Simulation summary

PBEsol gives orthorhombic SnGeS4 (P2221) (superlattice, 2/2 stacking) an electron effective mass m* of 0.37 m_0.
r2SCAN gives BaCuSb (P63/mmc) a Hill shear modulus of 31.73 GPa, a polycrystalline Young's modulus (Hill) of 78.24 GPa, an elastic stiffness coefficient c11 of 100.7 GPa, an elastic stiffness coefficient c12 of 28.34 GPa, an elastic stiffness coefficient c13 of 28.48 GPa and an elastic stiffness coefficient c33 of 72.38 GPa.
PBEsol gives monoclinic AgPtCu2 (P2/m) (superlattice, 1/1 stacking) a N(E) within ~0.4 eV of E_F of 0.378 states/eV per atom.
PBEsol gives tetragonal FeIr2Co (P4/mmm) a bulk modulus K of 288 GPa.
r2SCAN gives tetragonal Ca2GeSiN4 (I-4) (remark: doubtful) a hole eff. mass (directional harmonic avg.) of 1.090 m_0.
HSE06 gives rhombohedral MgZnC (R-3m) (superlattice, 4/4 stacking) a calculated band gap E_g of 1.01 eV.
GAM predicts that orthorhombic VCoSiGe (Pmm2) (superlattice, 1/1 stacking) has a formation energy per atom of -0.49 eV per atom.
r2SCAN+SOC predicts that orthorhombic YLuGe2 (Pmma) (superlattice, 1/1 stacking) has a V/N of 21.8 Å³/atom.
HSE06 gives NdCd (Pm-3m) (remark: doubtful: the run may have ended in a false, metastable or unconverged electronic or spin state) a magnetic moment of 2.02 μB/atom.
r2SCAN predicts that tetragonal CeZrS4 (P4/mmm) (superlattice, 1/1 stacking) (remark: doubtful: the gap is so narrow that the bands may be crossed or inverted) has a calculated band gap E_g of 0.03 eV.
PET-OMat-S (machine-learned potential) predicts that orthorhombic Ta5VPdAu (Pmm2) (superlattice, 1/1 stacking) has a formation energy per atom of -0.07 eV per atom.
WC predicts that RhPt2Al2 (Cmmm) (remark: doubtful: it includes the strain energy of another functional's geometry) has a formation energy per atom of -0.87 eV per atom.
PET-MAD-S 1.6 (machine-learned potential) predicts that CdPbAsP (P-4) (2 + 2 superlattice) has a V/N of 28.4 Å³/atom.
MS2 gives Mn2CoAl (F-43m) a largest local spin magnetic moment μ_spin of 3.399 Bohr magnetons.
MS-PBEl gives tetragonal TiNbMoRu4Ag (P4mm) (superlattice, 2/2 stacking) a N(E) within ~0.4 eV of E_F of 0.474 states/eV per atom.
rev-vdW-DF2 predicts that PbSnSSe (Cm) has a V/N of 26.7 Å³/atom.